[HSE06 with spin–orbit coupling] orthorhombic SnBrCl (Pnma), p-type conduction: absolute Seebeck coefficient S(T = 600 K) at doping level N = 1e+18 cm⁻³ = 744 μV K⁻¹, absolute Seebeck coefficient S(T = 600 K) at doping level N = 1e+19 cm⁻³ = 546 μV K⁻¹, absolute Seebeck coefficient S(T = 600 K) at doping level N = 1e+20 cm⁻³ = 348 μV K⁻¹, absolute Seebeck coefficient S(T = 600 K) at doping level N = 1e+21 cm⁻³ = 157 μV K⁻¹
[HSE06 with spin–orbit coupling] monoclinic Cu2ZrTeS2 (C2/m), conduction-band electrons: absolute Seebeck coefficient S(T = 600 K) at doping level N = 1e+18 cm⁻³ = -540 μV K⁻¹, absolute Seebeck coefficient S(T = 600 K) at doping level N = 1e+19 cm⁻³ = -368 μV K⁻¹, absolute Seebeck coefficient S(T = 600 K) at doping level N = 1e+20 cm⁻³ = -182 μV K⁻¹, absolute Seebeck coefficient S(T = 600 K) at doping level N = 1e+21 cm⁻³ = -35 μV K⁻¹
[HSE06 with spin–orbit coupling] RbAsF6 (R-3), holes (remark: The holes are so heavy that they may hop rather than move in bands, which the calculation assumes): absolute Seebeck coefficient S(T = 600 K) at doping level N = 1e+18 cm⁻³ = 920 μV K⁻¹, absolute Seebeck coefficient S(T = 600 K) at doping level N = 1e+19 cm⁻³ = 722 μV K⁻¹, absolute Seebeck coefficient S(T = 600 K) at doping level N = 1e+20 cm⁻³ = 524 μV K⁻¹, absolute Seebeck coefficient S(T = 600 K) at doping level N = 1e+21 cm⁻³ = 326 μV K⁻¹
[r2SCAN with spin–orbit coupling] orthorhombic BaTiO3 (Amm2), p-type conduction: absolute Seebeck coefficient S(T = 600 K) at doping level N = 1e+18 cm⁻³ = 784 μV K⁻¹, absolute Seebeck coefficient S(T = 600 K) at doping level N = 1e+19 cm⁻³ = 586 μV K⁻¹, absolute Seebeck coefficient S(T = 600 K) at doping level N = 1e+20 cm⁻³ = 388 μV K⁻¹, absolute Seebeck coefficient S(T = 600 K) at doping level N = 1e+21 cm⁻³ = 195 μV K⁻¹
[r2SCAN with spin–orbit coupling] monoclinic SrP3 (C2/m), conduction-band electrons (remark: The undoped crystal's own electrons and holes change the coefficient by 10 μV/K or more up to 10¹⁹ per cm³ at 300 K, up to 10¹⁹ at 600 K and up to 10²⁰ at 900 K, and the second set's often at heavier doping and lower temperature too. Those values, of which some even have their sign reversed, hang on the gap, and on giving electrons and holes the same relaxation time. r2SCAN can close a real gap. HSE06 gives these bands a gap of 0.31 eV): absolute Seebeck coefficient S(T = 600 K) at doping level N = 1e+18 cm⁻³ = 21 μV K⁻¹, absolute Seebeck coefficient S(T = 600 K) at doping level N = 1e+19 cm⁻³ = -41 μV K⁻¹, absolute Seebeck coefficient S(T = 600 K) at doping level N = 1e+20 cm⁻³ = -113 μV K⁻¹
[r2SCAN with spin–orbit coupling] AgCuAl2Te4 (I-42m), holes (remark: The undoped crystal's own electrons and holes change the coefficient by 10 μV/K or more up to 10¹⁸ per cm³ at 900 K, and the second set's often at heavier doping and lower temperature too. Those values hang on the gap, and on giving electrons and holes the same relaxation time. r2SCAN usually makes a gap too narrow. HSE06 gives these bands a gap of 1.30 eV): absolute Seebeck coefficient S(T = 600 K) at doping level N = 1e+18 cm⁻³ = 548 μV K⁻¹, absolute Seebeck coefficient S(T = 600 K) at doping level N = 1e+19 cm⁻³ = 356 μV K⁻¹, absolute Seebeck coefficient S(T = 600 K) at doping level N = 1e+20 cm⁻³ = 195 μV K⁻¹, absolute Seebeck coefficient S(T = 600 K) at doping level N = 1e+21 cm⁻³ = 87 μV K⁻¹
[HSE06 with spin–orbit coupling] trigonal AgTaF6 (P-31c), conduction-band electrons (remark: The electrons are so heavy that they may hop rather than move in bands, which the calculation assumes): absolute Seebeck coefficient S(T = 600 K) at doping level N = 1e+18 cm⁻³ = -801 μV K⁻¹, absolute Seebeck coefficient S(T = 600 K) at doping level N = 1e+19 cm⁻³ = -602 μV K⁻¹, absolute Seebeck coefficient S(T = 600 K) at doping level N = 1e+20 cm⁻³ = -404 μV K⁻¹, absolute Seebeck coefficient S(T = 600 K) at doping level N = 1e+21 cm⁻³ = -206 μV K⁻¹
[HSE06 with spin–orbit coupling] monoclinic Sr5Ca3Si4 (Pm), p-type conduction: absolute Seebeck coefficient S(T = 600 K) at doping level N = 1e+18 cm⁻³ = 630 μV K⁻¹, absolute Seebeck coefficient S(T = 600 K) at doping level N = 1e+19 cm⁻³ = 434 μV K⁻¹, absolute Seebeck coefficient S(T = 600 K) at doping level N = 1e+20 cm⁻³ = 245 μV K⁻¹, absolute Seebeck coefficient S(T = 600 K) at doping level N = 1e+21 cm⁻³ = 95 μV K⁻¹
[r2SCAN with spin–orbit coupling] tetragonal SrCdBi2 (I4/mmm), p-type conduction (remark: The undoped crystal's own electrons and holes change the coefficient by 10 μV/K or more up to 10²⁰ per cm³ at 300 K, up to 10²¹ at 600 K and up to 10²¹ at 900 K, and the second set's often at heavier doping and lower temperature too. Those values, of which some even have their sign reversed, hang on the overlap, and on giving electrons and holes the same relaxation time. r2SCAN can close a real gap. HSE06 gives these bands no gap): absolute Seebeck coefficient S(T = 600 K) at doping level N = 1e+18 cm⁻³ = -85 μV K⁻¹, absolute Seebeck coefficient S(T = 600 K) at doping level N = 1e+19 cm⁻³ = -85 μV K⁻¹, absolute Seebeck coefficient S(T = 600 K) at doping level N = 1e+20 cm⁻³ = -82 μV K⁻¹, absolute Seebeck coefficient S(T = 600 K) at doping level N = 1e+21 cm⁻³ = 19 μV K⁻¹
[HSE06 with spin–orbit coupling] 3R-Lu2CCl2, p-type conduction: absolute Seebeck coefficient S(T = 600 K) at doping level N = 1e+18 cm⁻³ = 816 μV K⁻¹, absolute Seebeck coefficient S(T = 600 K) at doping level N = 1e+19 cm⁻³ = 617 μV K⁻¹, absolute Seebeck coefficient S(T = 600 K) at doping level N = 1e+20 cm⁻³ = 420 μV K⁻¹, absolute Seebeck coefficient S(T = 600 K) at doping level N = 1e+21 cm⁻³ = 230 μV K⁻¹
[HSE06 with spin–orbit coupling] 1T-HfTe2 (P-3m1), p-type conduction: absolute Seebeck coefficient S(T = 600 K) at doping level N = 1e+18 cm⁻³ = -36 μV K⁻¹, absolute Seebeck coefficient S(T = 600 K) at doping level N = 1e+19 cm⁻³ = -35 μV K⁻¹, absolute Seebeck coefficient S(T = 600 K) at doping level N = 1e+20 cm⁻³ = -24 μV K⁻¹, absolute Seebeck coefficient S(T = 600 K) at doping level N = 1e+21 cm⁻³ = 26 μV K⁻¹
[HSE06 with spin–orbit coupling] tetragonal Ba2SrBN3 (P4/mmm), conduction-band electrons: absolute Seebeck coefficient S(T = 600 K) at doping level N = 1e+18 cm⁻³ = -501 μV K⁻¹, absolute Seebeck coefficient S(T = 600 K) at doping level N = 1e+19 cm⁻³ = -306 μV K⁻¹, absolute Seebeck coefficient S(T = 600 K) at doping level N = 1e+20 cm⁻³ = -131 μV K⁻¹, absolute Seebeck coefficient S(T = 600 K) at doping level N = 1e+21 cm⁻³ = -80 μV K⁻¹
[r2SCAN with spin–orbit coupling] hexagonal BaNb4O11 (P6_322), p-type conduction: absolute Seebeck coefficient S(T = 600 K) at doping level N = 1e+18 cm⁻³ = 796 μV K⁻¹, absolute Seebeck coefficient S(T = 600 K) at doping level N = 1e+19 cm⁻³ = 598 μV K⁻¹, absolute Seebeck coefficient S(T = 600 K) at doping level N = 1e+20 cm⁻³ = 400 μV K⁻¹, absolute Seebeck coefficient S(T = 600 K) at doping level N = 1e+21 cm⁻³ = 208 μV K⁻¹
[r2SCAN with spin–orbit coupling] monoclinic BaAsS2 (P2_1/c), p-type conduction: absolute Seebeck coefficient S(T = 600 K) at doping level N = 1e+18 cm⁻³ = 706 μV K⁻¹, absolute Seebeck coefficient S(T = 600 K) at doping level N = 1e+19 cm⁻³ = 508 μV K⁻¹, absolute Seebeck coefficient S(T = 600 K) at doping level N = 1e+20 cm⁻³ = 309 μV K⁻¹, absolute Seebeck coefficient S(T = 600 K) at doping level N = 1e+21 cm⁻³ = 108 μV K⁻¹
[r2SCAN with spin–orbit coupling] tetragonal AlSb (P4_2/mnm), p-type conduction (remark: The undoped crystal's own electrons and holes change the coefficient by 10 μV/K or more up to 10¹⁸ per cm³ at 900 K, and the second set's often at heavier doping and lower temperature too. Those values hang on the gap, and on giving electrons and holes the same relaxation time. r2SCAN usually makes a gap too narrow. HSE06 gives these bands a gap of 1.12 eV): absolute Seebeck coefficient S(T = 600 K) at doping level N = 1e+18 cm⁻³ = 520 μV K⁻¹, absolute Seebeck coefficient S(T = 600 K) at doping level N = 1e+19 cm⁻³ = 327 μV K⁻¹, absolute Seebeck coefficient S(T = 600 K) at doping level N = 1e+20 cm⁻³ = 163 μV K⁻¹, absolute Seebeck coefficient S(T = 600 K) at doping level N = 1e+21 cm⁻³ = 60 μV K⁻¹
[r2SCAN with spin–orbit coupling] La3Si2O8Cl (C2/c), holes (remark: The holes are so heavy that they may hop rather than move in bands, which the calculation assumes): absolute Seebeck coefficient S(T = 600 K) at doping level N = 1e+18 cm⁻³ = 788 μV K⁻¹, absolute Seebeck coefficient S(T = 600 K) at doping level N = 1e+19 cm⁻³ = 589 μV K⁻¹, absolute Seebeck coefficient S(T = 600 K) at doping level N = 1e+20 cm⁻³ = 391 μV K⁻¹, absolute Seebeck coefficient S(T = 600 K) at doping level N = 1e+21 cm⁻³ = 193 μV K⁻¹
[HSE06 with spin–orbit coupling] monoclinic HgC4N2H4Br2 (C2/m), conduction-band electrons: absolute Seebeck coefficient S(T = 600 K) at doping level N = 1e+18 cm⁻³ = -655 μV K⁻¹, absolute Seebeck coefficient S(T = 600 K) at doping level N = 1e+19 cm⁻³ = -457 μV K⁻¹, absolute Seebeck coefficient S(T = 600 K) at doping level N = 1e+20 cm⁻³ = -264 μV K⁻¹, absolute Seebeck coefficient S(T = 600 K) at doping level N = 1e+21 cm⁻³ = -101 μV K⁻¹
[HSE06 with spin–orbit coupling] MgS2O7 (P-1), electrons: absolute Seebeck coefficient S(T = 600 K) at doping level N = 1e+18 cm⁻³ = -518 μV K⁻¹, absolute Seebeck coefficient S(T = 600 K) at doping level N = 1e+19 cm⁻³ = -321 μV K⁻¹, absolute Seebeck coefficient S(T = 600 K) at doping level N = 1e+20 cm⁻³ = -142 μV K⁻¹
[HSE06 with spin–orbit coupling] ZnGa2Se4 (P-42m), electrons: absolute Seebeck coefficient S(T = 600 K) at doping level N = 1e+18 cm⁻³ = -362 μV K⁻¹, absolute Seebeck coefficient S(T = 600 K) at doping level N = 1e+19 cm⁻³ = -182 μV K⁻¹, absolute Seebeck coefficient S(T = 600 K) at doping level N = 1e+20 cm⁻³ = -94 μV K⁻¹
[HSE06 with spin–orbit coupling] orthorhombic SrCuScTe2S (Cmcm), p-type conduction: absolute Seebeck coefficient S(T = 600 K) at doping level N = 1e+18 cm⁻³ = 519 μV K⁻¹, absolute Seebeck coefficient S(T = 600 K) at doping level N = 1e+19 cm⁻³ = 326 μV K⁻¹, absolute Seebeck coefficient S(T = 600 K) at doping level N = 1e+20 cm⁻³ = 167 μV K⁻¹, absolute Seebeck coefficient S(T = 600 K) at doping level N = 1e+21 cm⁻³ = 49 μV K⁻¹
[r2SCAN with spin–orbit coupling] monoclinic SrInF5 (C2/c), p-type conduction (remark: The holes are so heavy that they may hop rather than move in bands, which the calculation assumes): absolute Seebeck coefficient S(T = 600 K) at doping level N = 1e+18 cm⁻³ = 877 μV K⁻¹, absolute Seebeck coefficient S(T = 600 K) at doping level N = 1e+19 cm⁻³ = 679 μV K⁻¹, absolute Seebeck coefficient S(T = 600 K) at doping level N = 1e+20 cm⁻³ = 481 μV K⁻¹, absolute Seebeck coefficient S(T = 600 K) at doping level N = 1e+21 cm⁻³ = 283 μV K⁻¹
[r2SCAN with spin–orbit coupling] defect chalcopyrite HgAl2Se4 (I-4), electrons: absolute Seebeck coefficient S(T = 600 K) at doping level N = 1e+18 cm⁻³ = -385 μV K⁻¹, absolute Seebeck coefficient S(T = 600 K) at doping level N = 1e+19 cm⁻³ = -198 μV K⁻¹, absolute Seebeck coefficient S(T = 600 K) at doping level N = 1e+20 cm⁻³ = -74 μV K⁻¹
[r2SCAN with spin–orbit coupling] rhombohedral As2Se3 (R-3m), p-type conduction (remark: The undoped crystal's own electrons and holes change the coefficient by 10 μV/K or more up to 10¹⁸ per cm³ at 600 K and up to 10¹⁹ at 900 K, and the second set's often at heavier doping and lower temperature too. Those values, of which some even have their sign reversed, hang on the gap, and on giving electrons and holes the same relaxation time. r2SCAN usually makes a gap too narrow. HSE06 gives these bands a gap of 0.74 eV): absolute Seebeck coefficient S(T = 600 K) at doping level N = 1e+18 cm⁻³ = 456 μV K⁻¹, absolute Seebeck coefficient S(T = 600 K) at doping level N = 1e+19 cm⁻³ = 456 μV K⁻¹, absolute Seebeck coefficient S(T = 600 K) at doping level N = 1e+20 cm⁻³ = 265 μV K⁻¹, absolute Seebeck coefficient S(T = 600 K) at doping level N = 1e+21 cm⁻³ = 102 μV K⁻¹
[HSE06 with spin–orbit coupling] Ag3Bi3TiS8 (R-3m), holes: absolute Seebeck coefficient S(T = 600 K) at doping level N = 1e+18 cm⁻³ = 551 μV K⁻¹, absolute Seebeck coefficient S(T = 600 K) at doping level N = 1e+19 cm⁻³ = 356 μV K⁻¹, absolute Seebeck coefficient S(T = 600 K) at doping level N = 1e+20 cm⁻³ = 177 μV K⁻¹, absolute Seebeck coefficient S(T = 600 K) at doping level N = 1e+21 cm⁻³ = 66 μV K⁻¹